Simulation summary

| crystal | symmetry | case | functional | remark | refraction index | Δn | expt. |
|---|---|---|---|---|---|---|---|
| olivine FeLiPO4 | - | on the r2SCAN+rVV10 structure | HSE06 | on the structure from r²SCAN+rVV10, of the electrons alone, at long wavelengths | 1.72 | 0.0123 | refractive index = 1.695 (triphylite, at 589 nm, middle principal value), size of the birefringence = 0.007 (triphylite, at 589 nm) |
| chloropyromorphite (Pb5P3O12Cl) | - | - | revPBE | of the electrons alone, at long wavelengths | 2.03 | 0.0122 | refractive index = 2.058 (pyromorphite, at 589 nm), size of the birefringence = 0.008 (pyromorphite, single crystal, at 589 nm) |
| double perovskite TaYSr2O6 | - | - | B3LYP | of the electrons alone, at long wavelengths | 1.96 | 0.00901 | - |
| cubic BAs | No. 216 | - | revPBE+D3 | of the electrons alone, at long wavelengths | 3.11 | 0.000 | refractive index = 3.29 (zincblende, 298 K) |
| α-Al2O3 | - | - | HSEsol | of the electrons alone, at long wavelengths | 1.75 | 0.00800 | refractive index = 1.75 (rhombohedral, 293 K), size of the birefringence = 0.008 (corundum, single crystal, visible) |
| stibnite Sb2S3 | No. 62 | on the r2SCAN+rVV10 structure | r2SCAN+rVV10 with independent particles and HSE06's gap | at long wavelengths | 3.37 | 0.553 | refractive index = 3.308 (at 1550 nm, crystalline state, ellipsometry), size of the birefringence = 0.37 (stibnite, single crystal, at 431 nm, difference of two measured principal indices) |
| rock-salt MgS | Fm-3m | - | r2SCANh | of the electrons alone, at long wavelengths | 2.19 | 0.000 | refractive index = 2.271 (B1, at 589 nm) |
| FeErO3 | No. 62 | on the r2SCAN structure | HSE06 | on the structure from r²SCAN, of the electrons alone, at long wavelengths | 2.23 | 0.0569 | - |